We ran PET-OMAD-S+D3(BJ) (machine-learned potential) on ordered In0.25Ga0.75Te (P3m1) (+1.6% biaxial strain in the (0001) plane) and found that its ΔE vs. the undeformed cell is 3.485 meV atom⁻¹ and its mean biaxial stress (tension positive) is 1.199 GPa. When AgAl5S8 (F-43m) (at 9 GPa) is calculated with DFT-PBE, the average volume per atom is 17.3 Å³/atom. When MgZn3O4 (Pmm2) (+0.75% biaxial strain in the (001) plane) is calculated with DFT-PBE (remark: doubtful), the static dielectric constant κ is 9.2. We ran DFT (LDA) on LuSi2NbO8 (I-4m2) and found that its formation energy from the elements is -3.25 eV per atom. When Ga4PAsSb2 (Cm) (-3% biaxial strain in the (001) plane, other dimensions held) is calculated with MACE-MPA-0 (machine-learned potential), the ΔE vs. the undeformed cell is 20.64 meV atom⁻¹ and the mean biaxial stress (tension positive) is -4.599 GPa. We ran DFT-PBEsol on Ti3VSi4 (Pmmm) (-2.4% uniaxial strain along [100]) and found that its longest Si bond length in the first coordination shell is 2.865 Å and its average transverse strain is 0.877 %. We ran DFT-PBEsol on Fe3NiB2 (Cmcm) (+2% biaxial strain in the (001) plane) and found that its net magnetic moment μ is 0.94 μB per atom. When a two-dimensional (2D) nanosheet of WS2 (+2% biaxial strain in its plane) is calculated with DFT-PBEsol, the ΔE vs. the undeformed cell is 12.24 meV atom⁻¹ and the mean in-plane 2D stress (positive = tensile) is 3.446 N/m. When V2WMoS8 (Pmm2) is calculated with PBE+D3(BJ), the formation energy from the elements is -0.97 eV per atom. We ran PET-OMAD-S (machine-learned potential) on Au7Ag3Sn2Bi3 (P3m1) (remark: without LO-TO splitting) and found that its ω_max(Γ) is 159 1/cm. When WMoS4 (R3m) (+2.4% biaxial strain in the (0001) plane) is calculated with PBE+D3(BJ), the electron effective mass m* is 0.60 m₀. We ran TPSS on Fe3Pd2 (Fmmm) (on the lattice of Fe3Co2) and found that its DOS near E_F (about ±0.2 eV) is 0.890 states/eV per atom, its spin polarization near E_F is 6.58 % and its maximum local spin moment is 2.344 Bohr magnetons. When α-WO3 (P4/nmm) (-3% biaxial strain in the (110) plane) is calculated with MACE-MPA-0 (machine-learned potential), the ΔE vs. the undeformed cell is 43.16 meV atom⁻¹ and the mean biaxial stress (tension positive) is -18.03 GPa. When Ni3Ag2Cu7 (P-4m2) is calculated with AM05 (remark: doubtful: it includes the strain energy of another functional's geometry), the formation energy from the elements is 0.09 eV per atom. When Li4GeCO6 (C2) is calculated with HSE06@PBE, the calculated minimum direct band gap is 6.366 eV. We ran DFT-PBEsol on TiO2-II (-1.5% uniaxial strain along [001]) and found that its ΔE vs. the undeformed cell is 1.909 meV atom⁻¹ and its σ_uniaxial (tensile > 0) is -3.928 GPa.